formula	space group	system	method	remark	result
an adlayer of RuCp on Ru(10-15)	-	1.69 nm² cell	r2SCAN+rVV10//rev-vdW-DF2	not checked against measurements	ΔEf per adsorbate at 4.1 nm^-2 vs. Ru(s), CH4(g), H2(g), mean 5.15 eV
uncovered (110) face of molybdenum	-	C atom (in CF; bonded to F, and to 4 Mo of the surface) of reacted CF2 (split into CF (on Mo) and F (on Mo)), coverage 0.89 per nm²	r2SCAN+rVV10	other products may be lower	C–F bond length 1.36 Å; shortest C–Mo bond length to the surface 2.07 Å; longest adsorbate–surface C–Mo bond 2.50 Å; height h above the top non-H atom of the adsorbate-free slab 1.3 Å
Si-terminated fluorite CoSi2(111)/S/Si-terminated fluorite CoSi2(111) junction with 8.2 S atoms/nm²	-	listed from the bottom up, close-packed rows parallel, the two leads aligned	r²SCAN	an idealized interface	σ_Bader(S) -9.6 e/nm²
aluminium (Al)	Fm-3m	interstitial N-N pair, 108-site supercell, 3.20 Å apart, sharing no host neighbours, each N beside 4 Al	r²SCAN	-	relaxation volume change ΔV_rel on pairing -0.9 Å³; maximum displacement d_max of the host atoms 0.17 Å; QTAIM atomic charge q(N) -2.46 e; nearest N–Al separation 1.85 Å
amorphous InGaZnO_x (In/Ga/Zn molar ratio 2/3/1)	-	O atom (bonded to 1 Ga and 3 Zn; 3.26 Å from the defect) at an O vacancy (charge +2; the missing O was bonded to 1 In, 2 Ga and 1 Zn; nearest metals Ga at 1.9 Å, Ga at 2.2 Å, Zn at 2.3 Å, In at 2.7 Å and Ga at 3.0 Å)	LAK on r2SCAN geometries	such values missed their lab check; a learned potential made the glass	¹⁷O quadrupolar coupling constant C_Q -1.60 MHz
melt-quenched amorphous InGaZnO4 (quench rate 3 K/ps)	-	In atom (with a share of the trapped electrons; neighbours O at 2.13, 2.20, 2.23, 2.35 and 2.46 Å; nearest metal Ga at 2.72 Å; 3.21 Å from the defect) at interstitial H (charge -1; as a hydroxyl; nearest metals Ga at 2.6 Å, Ga at 2.6 Å, Zn at 3.1 Å, Zn at 3.1 Å and Zn at 3.2 Å)	r2SCAN ΔSCF	not checked against measurements; a learned potential made the glass; metals trap two of the electrons, and in HSE06 such forms are almost never as stable as charge +1; includes a lasting rearrangement of the glass; without the cell's charged background, about 0.2 eV higher per unit of positive charge	ΔEB(In 3d) with respect to the pristine-film In average -0.27 eV
m-hafnium dioxide	-	phosphorus-on-oxygen substitution (PO), on the O site with 4 Hf neighbours at a mean 2.20 Å, net spin 0 μB at charge +5 and 1 μB at charge +4, in a metastable form at charge +5	DD-r2SCAN	it has rearranged away from the named sites; one charge is never the lowest (negative U); an unsure charge correction; one vibration describes it poorly; the host also self-traps holes; such barriers missed their lab check, and real ones can be far lower	classical thermal barrier for hole capture from the 1D configuration-coordinate model, starting charge state +4 0.09 eV; Marcus barrier for valence-band hole capture by the +4 charge state 0.01 eV
the aqueous cleavage of the Si-Br bond of Si(SiH3)3-Br (a cluster model of silicon after a halogen's etch) by water (helped by H3PO4)	-	3 further explicit waters, etchant at 1 mol/L, associative path	r2SCAN-D4/SMD//B3LYP-D4	this method missed its lab check; the change with temperature is unreliable; rough, as its top isn't a saddle	log10 of the Eyring rate constant per bond (s⁻¹) at 80 °C and 1 M etchant 5.1; log10 of the Eyring rate constant per bond (s⁻¹) at 160 °C and 1 M etchant 4.9
gas-phase dissociative ionization e⁻ + c-C3F6O → C2F3O⁺ (SMILES F[C]1OC1(F)F) (rearranged) + CF3 + 2 e⁻	-	parent molecule: hexafluoropropylene oxide	B2GP-PLYP-D3(BJ)//ωB97X-D3(BJ)	this method's mean absolute error is over its lab check's limit	thermochemical threshold at 0 K 11.90 eV
amorphous In-Ga-Zn oxide (In:Ga:Zn = 2:2:1)	-	O atom (bonded to 2 In, 1 Ga and 1 Zn; 3.93 Å from the defect) at interstitial H (charge +1; as a hydroxyl; nearest metals Ga at 2.5 Å, Ga at 2.5 Å, In at 2.6 Å, Ga at 2.7 Å and In at 3.1 Å)	LAK on r2SCAN geometries	such values missed their lab check; a learned potential made the glass; the sign means little, as η is near 1	¹⁷O quadrupolar coupling constant C_Q 3.06 MHz
clean Si(111)-2×2 with adatoms	-	band of the Si-Si stretch of SiH2 bonded to two Si (mixed with the Si-Si stretch of SiH3 bonded to Si; motion of the slab's own bonds; one mode per cell) at the reacting site after the step Si2H6(g) → Si2H5* + H* (at an adatom and the nearest rest atom (bare Si and bare Si)), 1.5 nm² cell	PBEsol	the product may have lower forms	mean bond distance of the stretching bonds 2.346 Å
amorphous indium-gallium oxide (1:2 In:Ga)	-	O atom (bonded to 1 In and 2 Ga at 1.84 to 2.10 Å), defect-free, quenched sample 1	r2SCAN with semicore states	such values missed their lab check; a learned potential made the glass	¹⁷O quadrupolar coupling constant C_Q 4.35 MHz